Calculated properties

| Compound | Symmetry | Case | Functional | Atomic volume [A^3/atom] |
|---|---|---|---|---|
| infinite-layer SrCuO₂ | - | +1.5% strain applied along the [001] axis | r²SCAN | 13.3 |
| In₃PAsSb | Pm | -3.6% strain applied along the [100] axis | PET-MAD-S 1.6+D3(BJ) (machine-learned potential) | 28.6 |
| In2AlGaS4 | C2 | at 2 GPa | GGA-PBEsol | 21.4 |
| Ca₂LaAgS₄ | P2/m | - | MACE-MPA-0 (machine-learned potential) | 23.7 |
| GaAl2B5N8 | P3m1 | - | HSE06+D3(BJ) | 10.6 |
| B20 PtAl | P213 | -0.8% uniaxial strain along [001] | r²SCAN | 14.5 |
| Cu5Sn | R32 | - | r²SCAN | 13.2 |
| Zr₃TiC₂Ge₂ | P3m1 | - | SOGGA11 | 16.1 |
| Cs₂YbBrCl₃ | Cmcm | - | HSE | 36.7 |
| Mn₁₃Fe₃ | Amm2 | - | SevenNet-0 (machine-learned potential) | 10.7 |
| TiPt₂CoGe₂ | P6̄m2 | at 6 GPa | GGA-PBEsol | 13.8 |
| Pb₂Sn₂STe₃ | P4/mmm | - | PET-OMAD-S (machine-learned potential) | 30.5 |